DFT results

We ran SevenNet-l3i5 (machine-learned potential) on zinc-blende gallium nitride in F-43m, No. 216 and found that its bulk modulus is 175 GPa. As measured, GaN (hexagonal, P63mc) has a bulk modulus of 188 GPa.
We ran DFT (PBE) on ordered Pt2Si0.5Ge0.5 in I41/amd, No. 141 and found that its density of states within about 0.4 eV of the Fermi level is 0.271 states/eV per atom.
We ran r2SCAN+rVV10 on a sheet of FeCoO4 in P2/m (1 layer) and found that its computed band gap is 0.00 eV.
We ran DFT (PBEsol) on TaVC2(10-10) surface in R-3m, No. 166 (3.5 Å thick film) and found that its work function is 4.03 eV.
We ran r2SCAN meta-GGA on KNa2TaNb2O9 in Pm and found that its mean distance from K to its 12 nearest neighbours is 2.832 Å and its mean distance from Na to its 12 nearest neighbours is 2.814 Å.
When Cu2Pd5(100) surface in C2/m, No. 12 (16.4 Å thick film) is calculated with DFT (PBE), the work function is 4.88 eV.
When Ga2Li3(0001) surface in R-3m, No. 166 (9.2 Å thick film) is calculated with DFT (PBE), the work function is 4.16 eV.
When the (100) surface of monoclinic AlNbO4 in C2/m (17.4 Å film) is calculated with HSE06@PBE, the computed band gap is 5.21 eV.
We ran WC on a (001) film of SrSnP (about 9 Å thick (on the ordered crystal's own axes)) and found that its computed band gap is 0.00 eV.
When Pb3K2P in R-3m, No. 166 is calculated with r2SCAN+rVV10 (remark: doubtful: it includes the strain energy of another functional's geometry), the formation energy is -0.20 eV per atom.
When PtRu(100) surface in Pmn21, No. 31 (8.2 Å thick film) is calculated with r2SCAN meta-GGA, the surface energy is 2.63 J/m².
When rock-salt tantalum carbide(110) surface (14.1 Å thick film) is calculated with DFT (PBEsol), the work function is 4.17 eV. Experimentally, TaC (Fm-3m) has a work function of 3.8 eV.